First-principles data

Formula  Symmetry  Case  Functional  Remark  Result
fluorinated β-Ga2O3(010), with 11.6 F per nm²  -  reaction Ga* + 3 F* + 2 iPrOH(g) → Ga vacancy + GaF(OiPr)2(g) + 2 HF(g) at a top Ga atom (originally bonded to 3 F and 2 O), 1.37 nm² cell  HSE06-D3(BJ)//r2SCAN+rVV10  r2SCAN+rVV10 missed its lab check on which materials etch; the surface is metastable, as it has a lower form  ΔE_rxn per atom removed (overall reaction) 4.71 eV
Ru(0001) (clean surface)  -  Xe atom (bonded to Ru of the surface) of reacted XeF2 (split into Xe (on Ru) and 2 × F (on Ru)), areal coverage of 0.99 per square nanometer  RPBE ΔSCF on r2SCAN+rVV10 geometries  not checked against measurements; other products may be lower  E_B(Xe 3d5/2) + Φ(adsorbate-free surface) − E_B(Xe 3d5/2 of Xe bonded to 2 F in gas-phase XeF2) -4.46 eV
gaseous AlMe2(tBu)⁻  -  doublet, anion of: (tert-butyl)dimethylaluminium  ωB97X-D3(BJ)  the ion is at best metastable  Hirshfeld charge q(Al) 0.11 e; Hirshfeld charge on each CH3 ligand -0.34 e; Hirshfeld partial charge of the t-Bu group -0.42 e; Hirshfeld spin population on the Al atom 0.72; Hirshfeld spin population per CH3 ligand 0.08; Hirshfeld spin population on the tert-butyl ligand 0.12
reaction GeCl(NH2)(g) + e⁻ → Ge(NH2)⁺(g) + Cl(g) + 2e⁻  -  -  CCSD(T)//ωB97X-D3(BJ)  not checked against measurements  thermochemical onset at 0 K 10.99 eV
the transition state of the gas-phase protolysis Pt(CH3)2(cod) + HI → Pt(CH3)(cod)I + CH4  -  singlet path; cod: 1,5-cyclooctadiene  ωB97X-D3(BJ)  -  breaking platinum–carbon bond distance 2.18 Å; MBO(Pt–C) for the breaking bond 0.64; breaking hydrogen–iodine bond distance 1.95 Å; MBO(H–I) for the breaking bond 0.52; distance between the Pt and I atoms of the bond being made 3.36 Å; Mayer bond order of the incipient Pt···I bond 0.18
bare W(110) slab  -  reaction [S]* + Ru(EtCp)2 → EtCp* + [S]Ru(EtCp)* (Ru(EtCp)2 = bis(ethylcyclopentadienyl)ruthenium) at a full inhibitor layer of butanethiol (bound by BuSH → C4H9* + S* + ½ H2; 2.7 per nm²), 1.48 nm² of surface per supercell  rev-vdW-DF2//r2SCAN+rVV10  not checked against measurements; a product has no bond to the surface, and might desorb; the separated products may be too high  overall energy change of reaction from isolated reactants to isolated products 6.19 eV
the aqueous cleavage of the Si-O bond of SiF2-O in the ring SiF2O(SiH2O)2 (a cluster model of strained SiO2) by acid hydrolysis with H3O⁺  -  3 further explicit waters, etchant at 1 mol/L, associative path  r2SCAN-D4/SMD//B3LYP-D4  this method missed its lab check; probably too high, as the hydronium must stay beside the bond  Gibbs energy change ΔG for forming the prereaction complex from the separated reactants at 25 °C 31.9 kJ/mol; Gibbs free energy of the first intermediate (adduct) relative to the separated reactants at 25 °C 63.3 kJ/mol; ΔG(TS2, 2 H transfers) vs. separated reactants at 25 °C 69.7 kJ/mol; free energy of intermediate 2 (an adduct) with respect to the isolated reactants at 25 °C 61.2 kJ/mol; free energy of the product complex with respect to the isolated reactants at 25 °C 25.2 kJ/mol
aqueous [Hf(C2H3O2)2(OH)2(H2O)2]  -  pentagonal bipyramidal, singlet, ligand bound by 3 carboxyl O; ligand, in any protonation state: acetate  ωB97M-V/SMD//B3LYP-D4 with 12 explicit outer waters  -  total charge on the outer waters from IAO population analysis -0.01 e
MoI2 adsorbed on Mo(110) precovered with 10.7 N per nm²  -  1.12 nm² cell  rev-vdW-DF2  the surface itself rearranges; the layer has a lower arrangement that the search missed  minimum Mo-Mo bond length between adsorbate and surface 2.64 Å; closest I(ads)–Mo(surf) contact 2.85 Å; longest Mo-I bond length in the adsorbate 3.08 Å
amorphous InGaZnO4 (cooled at 3 K/ps)  -  O atom (of those within 4 Å) whose 1s level changes most at an O vacancy holding one H (charge -1; with two electrons trapped on metals)  r2SCAN  such values missed their lab check; a learned potential made the glass; some sites may ionize in a larger cell; some sites include a lasting rearrangement of the glass; most sites are probably less stable than at charge +1  unsigned ¹⁷O QCC (C_Q), avg. of 19 sites 4.29 MHz; ¹⁷O NMR quadrupolar coupling magnitude abs(C_Q), lowest of 19 sites 2.10 MHz; largest absolute ¹⁷O NQCC (C_Q) of 19 oxygen sites 6.23 MHz; SD (1σ) of abs(C_Q) for ¹⁷O over 19 sites 1.28 MHz
organosilicate glass (SiCOH) in porous form (methyl:Si = 2:3, cell formula Si27C18O45H54)  -  reaction Si-CH3 + NH3 → Si-NH2 + CH4 of one molecule with one Si-CH3 bond, product state for one representative 1.84 Å Si–C bond, attacked Si initially coordinated by 3 O and 1 C, leaving C by 3 H and 1 Si at 111°, 111° and 112° to that bond  r2SCAN+rVV10  the glass is a bond-switching model  distance of the molecule's nitrogen atom from the attacked silicon atom 1.70 Å
low quartz (O2Si)  -  diffusion of oxygen-site nitrogen via oxygen vacancies, path: the lowest for long-range travel along one line, charge -1  PBEsol  a rival form or path lies close; not checked against measurements  lowest eigenvalue of the saddle-point elastic dipole tensor relative to the orientation-averaged ground state (positive for lattice expansion) -14.5 eV; second-largest eigenvalue of the migration dipole tensor P_sad − ⟨P_gs⟩, ground state averaged over its orientations, positive sign for dilation 2.3 eV; largest eigenvalue of ΔP_ij = P_ij(saddle) − ⟨P_ij(ground state)⟩ averaged over orientations (positive for lattice expansion) 7.0 eV
NiSi  Pnma, orthorhombic  freestanding 0.67-nm-thick (010)-oriented thin film, 4 layers of atoms, upper face decorated with ordered fluorine adatoms (3.5 nm⁻²), J ∥ [001], T = 300 K  r2SCAN  not checked against measurements  ballistic conductance per unit width 3.22 G₀/nm; specific ballistic conductance G_b/A 0.373 ×10¹⁵ S/m²; ballistic conductance per unit area relative to bulk 0.743; bulk-normalized conductivity (CRTA, same τ as bulk) 0.374; fraction of the adsorbate-free film's ballistic conductance along the same lattice direction 0.763
MoF6(ads) on Mo3Si(110) with Si termination  -  -  detailed balance with unit sticking on RPBE//rev-vdW-DF2  the same calculation in rev-vdW-DF2 missed its lab check on binding energies  lg(k_des/s⁻¹) at T = 200 °C 2.5; lg(k_des/s⁻¹) at T = 300 °C 4.7; lg(k_des/s⁻¹) at T = 400 °C 6.2
4H-CSi  P6_3mc, hexagonal  complex formed by a carbon-site vacancy and a silicon antisite on the carbon site, 4H polytype, charge -1, spin 1/2, on the quasi-cubic site of C and the quasi-cubic site of C, about C1 symmetry, nucleus: C with 4 Si at 1.87 to 1.96 Å, 4.64 Å from the atom with the most spin, mean of 2 alike  DD-PBE0 on HSE06 geometries  -  A_iso(¹³C) 53.2 MHz; dipolar part of the ¹³C hyperfine interaction, (A∥ − A_iso)/2 4.54 MHz; spin density integrated over the atom's Voronoi cell 0.061 electrons
dissociative attachment process e + SiBrI3 → I⁻ + SiBrI2 in the gas phase  -  -  CCSD(T)//ωB97X-D3(BJ)  not checked against measurements  thermochemical onset at 0 K -0.15 eV
zinc-blende Si0.5Ge0.5  F-43m, cubic  rhodium-on-silicon substitution, atomically ordered alloy, net magnetization 1 μB/cell (q = 0), 0 μB/cell (q = -1)  r2SCAN  the same atoms are lower as another defect; such values missed their lab check  full width at half maximum of the emission band at 0 K for hole capture at charge -1 0.11 eV
gaseous GeCl(NH2)3  -  name: triaminochlorogermane  ωB97X-D3(BJ)  -  internuclear separation R(Ge–Cl) 2.179 Å; center–ligand internuclear distance R(Ge–N) 1.815 Å; angle Cl-Ge-N 109 degrees; angle subtended at Ge by two N atoms 110 degrees
unmodified tantalum (110)  -  ordered monolayer of the phosphonic acid C8H19O3P (R-PO(OH)2 → RPO3H* + ½ H2, R = octyl), surface density 3.72 molecules per nm², 2 in each cell  rev-vdW-DF2  not checked against measurements  monolayer formation energy per molecule from the uncoated substrate and the vapor (negative values favorable) -3.52 eV; area-normalised energy of reaction between the uncoated substrate and the vapour (negative when exothermic) -13.1 eV/nm²; Φ_bare 5.02 eV
gas-phase reaction MnCp(CO)2(NH3) → MnCp(CO)(NH3) + CO  -  -  ωB97M(2)//PBE0-D3(BJ)  this method missed its lab check; far from the other functionals; a ground state's spin is unsure  BDE_298 262.1 kJ/mol
near-interface Si dangling bond (three Si–C back bonds) in SiO2/4H-SiC(11-20) after H addition  -  site 0.8 Å into 4H-SiC from slab interface 1  r2SCAN  one site in one model; one charge is only metastable; a lower structure may be missing; the same calculation in HSE06 missed its lab check  ε(+1/0) − E_VBM, 4H-SiC -0.19 eV
gallium zinc oxide (amorphous, 5 Ga per 1 Zn)  -  O atom (bonded to 3 Ga and 1 Zn; to 2 Ga and 1 Zn without the defect; 3.55 Å from the defect) at interstitial H (charge -1; as a hydroxyl; nearest metals Ga at 2.3 Å, Ga at 2.4 Å, Ga at 2.4 Å, Ga at 2.9 Å and Ga at 3.0 Å)  r2SCAN  such values missed their lab check; a learned potential made the glass; metals trap two of the electrons, and in HSE06 such forms are almost never as stable as charge +1  ¹⁷O quadrupolar coupling constant C_Q 2.25 MHz; electric-field-gradient (EFG) asymmetry η 0.52
AlPt  P2_13, cubic  freestanding 1.22-nm-thick (100)-oriented thin film, slab of 10 atomic layers ending in Al/Pt on each side, both truncated 0.92 Å above the next Al/Pt plane, 300 K, current flow along the in-plane <100> axis of lower conductance  PBEsol on rescaled r2SCAN geometries  not checked against measurements  Sharvin conductance per unit width with E_F shifted by -0.2 eV 4.74 G₀/nm; Sharvin conductance per unit width with E_F shifted by -0.1 eV 4.74 G₀/nm; Sharvin conductance per unit width with E_F shifted by +0.1 eV 5.67 G₀/nm; Sharvin conductance per unit width with E_F shifted by +0.2 eV 5.37 G₀/nm
indium zinc oxide (amorphous, 1 In per 5 Zn)  -  Zn atom (neighbours O at 1.92, 1.98 and 2.00 Å; H at 1.71 Å; nearest metal Zn at 2.85 Å; 1.71 Å from the defect) at an O vacancy holding one H (charge +1; as H on metal; the missing O was bonded to 4 Zn; nearest metals Zn at 1.8 Å, Zn at 1.8 Å, Zn at 2.4 Å, Zn at 2.9 Å and Zn at 3.1 Å)  r2SCAN  not checked against measurements; a learned potential made the glass; without the cell's charged background, about 0.2 eV higher per unit of positive charge; with the core hole its sign may differ  initial-state Zn 1s core-level binding energy shift relative to the Zn average in the defect-free film 0.33 eV; initial-state zinc 1s core-electron binding energy minus that of the same atom without the defect 0.58 eV